{"formula": "4-atom cluster of gold on an α-cristobalite SiO₂(101) slab terminated with 4.9 single silanols nm⁻²", "case": "lowest-energy geometry found, no chemical reaction with the support", "xc": "GGA-PBEsol", "remark": "the same calculation in r2SCAN+rVV10 missed its lab check; may include a change of the surface itself", "cluster binding energy per atom vs. separated adatoms on the surface (positive = bound) [eV]": 1.68, "detachment energy of one atom to an isolated adatom [eV]": 2.69, "formation energy per atom relative to the bulk metal [eV]": 1.60, "binding energy per atom relative to free atoms (positive = bound) [eV]": 2.13, "E_2 + E_2 − E_N (adsorbed clusters, N the total number of atoms) [eV]": 0.85}
{"formula": "the reaction Ru(tmm)(CO)3* + O* → Ru(CH2C(CH)CH2)(CO)3* + OH* on Ru(10-15)", "case": "tmm: trimethylenemethane", "xc": "harmonic transition-state theory on optB88-vdW//rev-vdW-DF2", "remark": "the same calculation in rev-vdW-DF2 missed its lab check on barriers; a lower path, on which other bonds change too, may exist; only an estimate, as no saddle converged", "log10 of the site-normalized forward rate constant in s⁻¹ at unit coverages, 200 °C": -4.4, "log10 of the site-normalized forward rate constant in s⁻¹ at unit coverages, 300 °C": -1.4, "log10 of the site-normalized forward rate constant in s⁻¹ at unit coverages, 400 °C": 0.8, "log10(k_rev/s⁻¹) at 300 °C, per site at unit coverages": -4.4}
{"formula": "gaseous MoCl2(NMe2)⁻", "case": "anion of: dichloro(dimethylamido)molybdenum", "xc": "ωB97M-V//ωB97X-D3(BJ)", "ground state multiplicity M": 5}
{"formula": "the aqueous cleavage of the Si-O bond of Si(OH)F2-OSi(OH)3 (a cluster model of SiO2) by HF2⁻ with NH4⁺", "case": "3 further explicit waters, etchant at 1 mol/L, its parts already together, associative path", "xc": "B3LYP-D4/C-PCM", "remark": "this method missed its lab check", "Gibbs free energy at 25 °C of the upper point relative to the lower point (points taken from the ωB97M-V barrier) [kJ mol⁻¹]": 39.7}
{"formula": "amorphous phase of In-Ga-Zn-O with 2:2:1 cation stoichiometry", "case": "O atom (bonded to 1 In and 2 Ga at 1.83 to 2.17 Å), undefected host, quenched structure no. 6", "xc": "r2SCAN meta-GGA", "remark": "such values missed their lab check; a learned potential made the glass", "C_Q (e²qQ/h) of ¹⁷O [MHz]": 4.80, "η (EFG)": 0.42}
{"formula": "low-density amorphous InGaZnO₄ (5.24 g/cm³)", "case": "O atom (bonded to 1 In, 1 Ga and 1 Zn; 3.94 Å from the defect) at interstitial H (charge -1; as H on metal; nearest metals Ga at 1.6 Å, Zn at 1.7 Å, In at 3.3 Å, Ga at 3.4 Å and In at 3.4 Å)", "xc": "LAK on r2SCAN geometries", "remark": "such values missed their lab check; a learned potential made the glass; usually not the lowest form at this charge", "C_Q (e²qQ/h) of ¹⁷O [MHz]": 4.33}
{"formula": "cluster of 4 Ni atoms on the bare GaN(10-10) surface", "case": "lowest-energy geometry found, no chemical reaction with the support", "xc": "GGA-PBEsol", "remark": "the same calculation in r2SCAN+rVV10 missed its lab check", "cluster binding energy per atom vs. separated adatoms on the surface (positive = bound) [eV]": 0.83, "detachment energy of one atom to an isolated adatom [eV]": 1.07, "formation energy per atom relative to the bulk metal [eV]": 1.36, "binding energy per atom relative to free atoms (positive = bound) [eV]": 4.10, "E_2 + E_2 − E_N (adsorbed clusters, N the total number of atoms) [eV]": 1.11}
{"formula": "gallium and tantalum co-doped tetragonal-phase Hf₀.₅Zr₀.₅O₂ (P42/nmc), at 3.12% and 3.12% of cation sites, respectively", "case": "unstressed, disorder represented by a single Hf₁₅Zr₁₅GaTaO₆₄ quasirandom cell", "xc": "r2SCAN+rVV10", "remark": "this method missed its lab check", "energy difference from the polar Pca2_1 phase, E − E(Pca2_1) [meV per formula unit]": 35.4}
{"formula": "atomic F adsorbed on a free monolayer of MoSe2", "case": "coverage 0.66 per nm²", "xc": "RPBE-D3//r2SCAN+rVV10", "remark": "not checked against measurements", "adsorbate binding energy E_b (more negative = stronger binding) [eV]": -1.67, "binding energy relative to ½ F₂ (negative = more stable than ½ F₂) [eV]": -0.69}
{"formula": "gas-phase dissociative electron attachment e⁻ + SiMe2(OH) → SiMe2⁻ + OH", "xc": "B2GP-PLYP-D3(BJ)//ωB97X-D3(BJ)", "remark": "not checked against measurements", "minimum energy thermochemically required for the reaction at 0 K [eV]": 3.94}
{"formula": "CH₃NC(CH₃)NCH₂* on Al-terminated RuAl(100)", "xc": "detailed balance with unit sticking on r2SCAN+rVV10//rev-vdW-DF2", "remark": "the same calculation in rev-vdW-DF2 missed its lab check on binding energies", "log10 k_des (s⁻¹) at 200 °C": -16.4, "log10 k_des (s⁻¹) at 300 °C": -10.2, "log10 k_des (s⁻¹) at 400 °C": -5.8}
{"formula": "a shorted capacitor of wurtzite GaN (0001) between RhAl(110) electrodes", "case": "8 cation planes thick, CsCl-type RhAl strained to fit the film, abrupt single-domain model", "xc": "r2SCAN+rVV10", "remark": "not checked against measurements; the electrode is strained by up to 7.4%", "out-of-plane electric field E_z inside the film (negative if antiparallel to P) [MV/cm]": 4.3}
{"formula": "amorphous In-Ga oxide (In:Ga = 3:1)", "case": "O atom (of a hydroxyl; neighbours In at 2.25 Å (which has 6 O), Ga at 2.28 Å (5 O), In at 2.29 Å (4 O); H at 1.003 Å; 1.0 Å from the defect) at interstitial H (charge -1; as a hydroxyl; nearest metals In at 2.6 Å, In at 2.6 Å, In at 2.7 Å, Ga at 2.8 Å and Ga at 2.9 Å)", "xc": "LAK ΔSCF on r2SCAN geometries", "remark": "a learned potential made the glass; it may ionize in a larger cell; metals trap two of the electrons, and in HSE06 such forms are almost never as stable as charge +1; without the cell's charged background, about 0.2 eV higher per unit of positive charge", "O 1s BE shift vs. mean O BE of the defect-free film [eV]": 0.90}
{"formula": "gas-phase reaction e + SiCl(NH₃) → Si(NH₃) + Cl⁺ + 2e", "xc": "B2GP-PLYP-D3(BJ)//ωB97X-D3(BJ)", "remark": "not checked against measurements", "minimum energy thermochemically required for the reaction at 0 K [eV]": 17.14}
{"formula": "wurtzite AlN with Ca on 16.7% of the cation sites and Zr on 16.7% of the cation sites", "case": "(0001) film at +2% biaxial strain, one quasi-random Al32Ca8Zr8N48 cell", "xc": "DFT-LDA", "remark": "not checked against measurements", "longitudinal acoustic velocity along c (open circuit) [km s⁻¹]": 7.76}
{"formula": "reaction Ti(N(CH3)2)2Cl2(g) + 3 Al(CH3)3(g) → Al3Ti(s) + 2 CH3NCH2(g) + 9/2 C2H6(g) + 2 HCl(g)", "xc": "CCSD(T) with measured sublimation enthalpies and rev-vdW-DF2's formation energy of the solid", "ΔH_r at 298 K [eV]": 1.79}
{"formula": "F_O defect in amorphous In₂O₃", "xc": "HSE06 (relaxed in HSE06)", "remark": "a learned potential made the glass; not checked against measurements; the sites that gave a value needn't be typical", "standard deviation over sites of the reaction energy for filling the O vacancy from ½F₂ (charge +2 when empty, +1 when filled, Fermi level at the CBM) [eV]": 0.49}
{"formula": "freestanding (001)-oriented monoclinic ZrO₂ (P21/c) thin film with a thickness of 6 cation layers", "case": "2 O adsorbed as peroxide per 27 Å² cell on each surface", "xc": "r2SCAN+rVV10", "remark": "not checked against measurements", "average bond length of 3-fold coordinated surface O [Å]": 2.07, "Bader partial charge averaged over surface oxygen atoms bridging 3 cations [e]": -1.29, "average bond length of 4-fold coordinated surface O [Å]": 2.25, "Bader partial charge averaged over surface oxygen atoms bridging 4 cations [e]": -1.37, "mean bond length of peroxide O bound to 1 cation (at the surface) [Å]": 2.02, "mean Bader charge of peroxide O bound to 1 cation (at the surface) [e]": -0.52}
{"formula": "Si(111), with one H on each top Si atom, then modified (added H: 6.9 per nm²)", "case": "recoil ejection of SiH3 from the surface, single 3.853 eV recoil event, entire SiH₃ fragment knocked perpendicularly away from the surface, initially held by 1 Si–Si bond with its Si atom 0.68 Å lower than the highest atom, lateral cell area 1.15 nm², 0 K", "xc": "r2SCAN molecular dynamics", "maximum substrate atom displacement at the moment of SiH₃ escape [Å]": 0.40}
{"formula": "SiH₂I₂_ad → SiH₂I_ad + I_ad on PtSi (011) (Si-terminated, axes b < a < c)", "xc": "harmonic transition-state theory on rev-vdW-DF2", "remark": "this method missed its lab check on barriers", "log10 of the rate constant of the forward reaction in s⁻¹ at 200 °C": 11.9, "log10 of the rate constant of the forward reaction in s⁻¹ at 300 °C": 12.0, "log10 of the rate constant of the forward reaction in s⁻¹ at 400 °C": 12.1, "log10(k_rev/s⁻¹) at 300 °C, per site at unit coverages": -0.9, "common logarithm of the reaction probability per molecule striking the surface from the gas at 300 °C": -0.3}
{"formula": "wurtzite AlN doped with 50% Sc on the cation sites", "case": "single-domain (0001) epitaxial film, +1% biaxial strain, alloy modeled by one Al₂₄Sc₂₄N₄₈ SQS", "xc": "r2SCAN+rVV10", "remark": "not checked against measurements", "d33,eff of a clamped film along the film normal [pm/V]": 38.12}
{"formula": "Si2N2O", "sg": "Cmc21", "case": "B on Si's site next to a vacancy of N, charge 0", "xc": "r2SCAN meta-GGA", "remark": "such values missed their lab check", "initial-state shift in N 1s core-electron binding energy (ΔCEBE) from its perfect-crystal value, for a single atom 3.6 Å from the defect center [eV]": 0.01, "initial-state shift in O 1s core-electron binding energy (ΔCEBE) from its perfect-crystal value, for a single atom 3.6 Å from the defect center [eV]": 0.02, "initial-state shift in N 1s core-electron binding energy (ΔCEBE) from its perfect-crystal value, for a single atom 3.8 Å from the defect center [eV]": -0.11, "initial-state shift in Si 2p core-electron binding energy (ΔCEBE) from its perfect-crystal value, for a single atom 4.2 Å from the defect center [eV]": -0.17, "initial-state shift in N 1s core-electron binding energy (ΔCEBE) from its perfect-crystal value, for a single atom 4.4 Å from the defect center [eV]": 0.12}
{"formula": "the gas-phase dissociation MoCl4(OtBu) → MoCl4 + OtBu", "xc": "PBE0-D3(BJ)//ωB97X-D3(BJ)", "remark": "not checked against measurements", "bond dissociation energy (BDE) at 0 K [eV]": 2.40}
{"formula": "Cu", "sg": "Fm-3m", "case": "1/2⟨110⟩ edge dislocation with an He interstitial, b = 1/2⟨110⟩, line direction ⟨112⟩, slip plane (111), defect spacing of 8.7 Å along the line", "xc": "r2SCAN on PBEsol geometries", "remark": "this method missed its lab check", "dislocation binding energy E_b (E_b > 0 means attraction) [eV]": 0.92}
{"formula": "TiF₃(C₂H₄)⁻ formation by electron attachment to gas-phase TiF₄(C₂H₄) with loss of a neutral fluorine atom", "xc": "B2GP-PLYP-D3(BJ)//ωB97X-D3(BJ)", "remark": "not checked against measurements", "minimum energy thermochemically required for the reaction at 0 K [eV]": 3.32}
{"formula": "the gas-phase reaction InH3 + H2O → InH2(OH) + H2", "xc": "ωB97M-V//PBE0-D3(BJ)", "remark": "not checked against measurements", "reaction enthalpy ΔH_r at T = 298 K [kJ mol⁻¹]": -24.5, "Gibbs free energy of reaction at 298 K and 1 bar [kJ mol⁻¹]": -21, "Gibbs free energy of reaction at 500 K and 1 bar [kJ mol⁻¹]": -20, "Gibbs free energy of reaction at 700 K and 1 bar [kJ mol⁻¹]": -19}
{"formula": "amorphous In-Ga-Zn oxide (In:Ga:Zn = 1:1:4)", "case": "Zn atom (bonded to 4 O; 2.74 Å from the defect) at interstitial H (charge -1; as a hydroxyl; nearest metals Ga at 2.5 Å, Zn at 2.6 Å, Zn at 2.6 Å, In at 2.6 Å and Zn at 2.7 Å)", "xc": "r2SCAN meta-GGA", "remark": "not checked against measurements; a learned potential made the glass; it may ionize in a larger cell; metals trap two of the electrons, and in HSE06 such forms are almost never as stable as charge +1; without the cell's charged background, about 0.2 eV higher per unit of positive charge; with the core hole its sign may differ", "Zn 1s BE shift (initial state only) vs. mean Zn BE of the defect-free film [eV]": -0.14, "change in the atom's initial-state Zn 1s binding energy on introducing the defect [eV]": 0.13}
{"formula": "aqueous conversion of [Cu(C6H4NO2)(H2O)4]⁺ (octahedral, doublet, ligand bound by 1 carboxyl O and 1 ring N) to [Cu(C6H4NO2)(H2O)3]⁺ (square pyramidal, doublet, ligand bound by 1 carboxyl O and 1 ring N)", "case": "balanced by liquid water; ligand, in any protonation state: picolinate", "xc": "LC-ωPBE-D3(BJ)/SMD//B3LYP-D4 with no outer waters", "remark": "not checked against measurements", "standard ΔG at 25 °C [kJ mol⁻¹]": -7.3}
{"formula": "HfO2/SiO2 on Si0.75Ge0.25(001) strained to Si", "case": "mean line of the regular Si atoms inside the Si0.75Ge0.25 in a stack", "xc": "r2SCAN ΔSCF on HSE06 geometries", "remark": "one small model of the interface; the alloy is an ordered stand-in", "E_B(Si 2p) vs. Si₀.₇₅Ge₀.₂₅ VBM, calibrated on one measured line [eV]": 99.54}
{"formula": "β-Si₃N₄", "case": "complex of a Si-on-N antisite defect and an Al substitutional on Si (Si_N–Al_Si), charge +2, C1 symmetry, local vibrational mode: the highest of 3, mostly of atoms other than the defect's Al, in a phonon gap", "xc": "r2SCAN meta-GGA", "mode kinetic energy fraction on N at 2.06 Å from the defect's Al": 0.45, "mode kinetic energy fraction on N at 1.80 Å from the defect's Al": 0.12, "mode KE fraction on one nearby N": 0.09, "mode KE fraction on one nearby Si": 0.06, "fractional contribution of the defect's aluminum atom to the kinetic energy of the mode": 0.03}
{"formula": "the aqueous cleavage of the Ga-As bond of Ga(OH)2(H2O)-AsH2 (a cluster model of GaAs) by H3PO4", "case": "no further explicit waters, etchant at 1 mol/L, a path on which the metal first binds the new group", "xc": "LC-ωPBE-D3(BJ)/SMD//B3LYP-D4", "remark": "this method missed its lab check; includes the metal's uptake of water; the metal may hold too few waters", "Gibbs energy change ΔG for forming the prereaction complex from the separated reactants at 25 °C [kJ mol⁻¹]": -32.7, "Gibbs free energy change at 25 °C from the separated reactants to transition state 1 (Ga-O bond-forming step) [kJ mol⁻¹]": 1.4, "ΔG(INT1) at 25 °C relative to separated reactants (scissile bond intact, incoming non-water ligand coordinated to the metal) [kJ mol⁻¹]": -50.9, "G(TS2, 3 H transfers) − G(separated reactants) at 25 °C [kJ mol⁻¹]": 6.5, "ΔG of the second intermediate vs. separated reactants (bond intact, new ligand other than H2O on the metal, 25 °C) [kJ mol⁻¹]": -39.9, "ΔG of the product complex vs. separated reactants (25 °C) [kJ mol⁻¹]": -26.4}
{"formula": "gas-phase dissociative electron attachment e⁻ + Ir(OMe)3 → Ir(OMe)2 + OCH3⁻", "xc": "r2SCAN-D4//ωB97X-D3(BJ)", "remark": "not checked against measurements; a ground state's spin is unsure", "minimum energy thermochemically required for the reaction at 0 K [eV]": 1.42}